At the r2SCAN level, Zn4Ga [C2/m, monoclinic] shows a resistivity–mean free path product along the worst axis of 14.7 ×10⁻¹⁶ Ω m². According to r2SCAN, Li8PbSn2 [R-3m, rhombohedral] has a resistivity–mean free path product along the worst axis of 43.0 ×10⁻¹⁶ Ω m². At the r2SCAN level, Sc3ZrRh4 [R-3m, rhombohedral] shows a resistivity–mean free path product along the worst axis of 11.2 ×10⁻¹⁶ Ω m². At the r2SCAN level, TbMnB4 [Pbam, orthorhombic] shows a resistivity–mean free path product along the worst axis of 56.1 ×10⁻¹⁶ Ω m². At the r2SCAN+U level, Sr3Fe2GeO9 [P-3m1, trigonal] shows a resistivity–mean free path product along the worst axis of 51.9 ×10⁻¹⁶ Ω m² and a degree of spin polarization of the current of 63 %. At the r2SCAN level, La2MgZn3In4 [P-4m2, tetragonal] shows a resistivity–mean free path product along the worst axis of 32.7 ×10⁻¹⁶ Ω m². At the r2SCAN level, Co2NiGa [Cmcm, orthorhombic] shows a resistivity–mean free path product along the worst axis of 27.2 ×10⁻¹⁶ Ω m². According to r2SCAN, Y2Sc6O [I4/mmm, tetragonal] has a resistivity–mean free path product along the worst axis of 40.6 ×10⁻¹⁶ Ω m². At the r2SCAN level, Y5ZrIr6 [Immm, orthorhombic] shows a resistivity–mean free path product along the worst axis of 24.1 ×10⁻¹⁶ Ω m². According to r2SCAN, HfCoPd2 [P4/mmm] has a resistivity–mean free path product along the worst axis of 59.8 ×10⁻¹⁶ Ω m². At the r2SCAN+U+rVV10 level, Ag3MoBr6Cl2 [C2/m, monoclinic] shows a resistivity–mean free path product along the worst axis of 66.5 ×10⁻¹⁶ Ω m² and a degree of spin polarization of the current of 41 %. At the r2SCAN+rVV10 level, NiRhBi6 [C2/m, monoclinic] shows a resistivity–mean free path product along the worst axis of 37.3 ×10⁻¹⁶ Ω m². According to r2SCAN+rVV10, Y4BiTeSe2 [P2/m, monoclinic] has a resistivity–mean free path product along the worst axis of 36.0 ×10⁻¹⁶ Ω m². At the r2SCAN level, LaHfRh2 [Cmcm, orthorhombic] shows a resistivity–mean free path product along the worst axis of 41.7 ×10⁻¹⁶ Ω m². At the r2SCAN level, BaIn4Ge2 [P42/mnm, tetragonal] shows a resistivity–mean free path product along the worst axis of 25.2 ×10⁻¹⁶ Ω m². According to r2SCAN, Nb5VRu4 [C2/m] has a resistivity–mean free path product along the worst axis of 33.6 ×10⁻¹⁶ Ω m².